First-principles data

Formula & Theory & Distance to the nearest Cu atom (at the easiest hop's saddle) [Å] & Height above the clean surface's outermost atom (at the easiest hop's saddle) [Å] & Bader charge (at the easiest hop's saddle) [e] & Magnitude of its Hirshfeld spin moment (at the easiest hop's saddle) [μB] \\
\hline
F_1 on Cu(111) & r2SCAN+rVV10 & 1.98 & 1.54 & -0.72 & 0.00 \\